Cu7Te4 [No. 164] was studied in DFT-r2SCAN, where its mean Bader basin volume (Cu) equals 13.7 Å³ and its mean Bader basin volume (Te) equals 30.3 Å³.
Rh2CoCr [No. 47] was studied in DFT-r2SCAN, where its mean Bader basin volume (Cr) equals 9.9 Å³, its mean Bader basin volume (Co) equals 10.7 Å³ and its mean Bader basin volume (Rh) equals 15.9 Å³.
Within DFT-r2SCAN, OsCs3O5 [No. 63] is found to have a mean Bader basin volume (Cs) of 33.8 Å³, a mean Bader basin volume (Os) of 11.3 Å³ and a mean Bader basin volume (O) of 16.3 Å³.
Within DFT-r2SCAN, Al4Zn2Sr [No. 65] is found to have a mean Bader basin volume (Sr) of 18.8 Å³, a mean Bader basin volume (Zn) of 23.2 Å³ and a mean Bader basin volume (Al) of 17.2 Å³.